With PET-OMat-S (machine-learned potential), we obtain for orthorhombic FeAuGa2 (Pmma, #51) a volume of 15.4 Å³/atom. Calculations on cubic ReSSe (F-43m, #216) with PET-MAD-S 1.6 (machine-learned potential) yield a bulk modulus K of 96 GPa. With DFT-r2SCAN, we obtain for tetragonal La4MgAgPb2 (P4/nmm, #129) (2/2 superlattice) a formation energy of -0.50 eV atom⁻¹. With DFT-r2SCAN, we obtain for tetragonal NiPdAl (P4/mbm, #127) (1/1 superlattice) a volume of 13.4 Å³/atom. With AM05, we obtain for monoclinic Ti2Pd2SiGe (P21/m, #11) (2/2 superlattice) (remark: doubtful: it includes the strain energy of another functional's geometry) a formation energy of -0.86 eV atom⁻¹. With PET-OMat-S (machine-learned potential), we obtain for monoclinic Sc4Mn4Si3Ge (Pm, #6) a volume of 15.9 Å³/atom. Calculations on monoclinic IrRhCo8 (P21/m, #11) (2/2 superlattice) with PET-OMat-S (machine-learned potential) yield a volume of 11.7 Å³/atom. Calculations on monoclinic SiGeO4 (P21, #4) (2/2 superlattice) with DFT-HSE06 yield an avg. distance from Si to its 4 NNs of 1.612 Å and an avg. distance from Ge to its 4 NNs of 1.732 Å. Calculations on Sr2SiGeO6 (P4/mmm) (1 + 1 superlattice) with HSE06+BSE yield a power reflection coefficient at 589 nm of 11.63 % and an index of refraction at 589 nm of 2.035. Calculations on monoclinic In4HgSeTe2 (P2/m, #10) with PET-MAD-S 1.6 (machine-learned potential) yield a Voigt–Reuss–Hill shear modulus of 16.47 GPa, a Young's modulus (Voigt–Reuss–Hill average) of 43.11 GPa, a Poisson's ratio (Voigt–Reuss–Hill average) of 0.309, an aggregate compressional wave velocity VP of 2.853 km/s, a transverse acoustic velocity vT in polycrystalline form of 1.501 km/s and a Debye temperature from elastic constants of 164.1 K. Calculations on RuPtCuAl3 (Cmmm) (1 + 1 superlattice) with PET-OMat-S (machine-learned potential) yield a formation energy of -0.66 eV atom⁻¹. With DFT-HSE06, we obtain for In2Se2TeS (C2/m) (2 + 2 superlattice) a calculated band gap Eg of 0.38 eV. With HSE12, we obtain for orthorhombic TaTeSe3 (Ama2, #40) a density of electronic states g(E) within roughly 0.4 eV on either side of the Fermi level of 0.223 states/eV per atom. Calculations on 1T-NbS2 (P-3m1, #164) with MN15-L yield a density of electronic states g(E) within roughly 0.4 eV on either side of the Fermi level of 0.517 states/eV per atom. With DFT-r2SCAN, we obtain for cubic Mo3Mg (Pm-3n, #223) a volume of 15.8 Å³/atom. With DFT-r2SCAN, we obtain for monoclinic Hf2WAl2Ga (C2/m, #12) an avg. distance from Hf to its 16 NNs of 3.125 Å. With DFT-r2SCAN, we obtain for orthorhombic PtSi a density of electronic states g(E) within roughly 0.4 eV on either side of the Fermi level of 0.228 states/eV per atom. With DFT-r2SCAN, we obtain for Ti2Ru3Bi2 (R3m) a harmonic average of the effective mass of holes over crystal directions of 0.495 mₑ. With mBJ, we obtain for cubic NaSrZnBi (F-43m, #216) a calculated band gap Eg of 0.51 eV. Calculations on CsAuHgSe2 (Cmme) with DFT-HSE06 yield a formation energy of -0.65 eV atom⁻¹. Calculations on trigonal Hf2Sn2S2Se5Te (P3m1, #156) (4/4 superlattice) with r²SCAN+D3(BJ) yield a ρ_calc of 6.385 g/cc, an average nearest-neighbor distance ⟨dNN⟩ of 2.664 Å, an a-axis lattice constant of 3.772 Å, a unit-cell parameter c of 49.85 Å, an avg. distance from Sn to its 6 NNs of 2.699 Å and an avg. distance from Hf to its 6 NNs of 2.665 Å. Calculations on monoclinic RbScSeS (Pm, #6) (3/3 superlattice) with DFT-HSE06 yield a ρ_calc of 3.852 g/cc, an average nearest-neighbor distance ⟨dNN⟩ of 2.815 Å, an a-axis lattice constant of 6.786 Å, a unit-cell parameter b of 11.79 Å, a unit-cell parameter c of 8.124 Å and a ∠(a, c) of the conventional cell of 106.1 °. Calculations on MoSe2F (R-3m) with DFT-HSE06 yield a calculated band gap Eg of 0.00 eV. With DFT-HSE06, we obtain for orthorhombic SrCaCo4Ga4 (F222, #22) (1/1 superlattice) a formation energy of 0.02 eV atom⁻¹.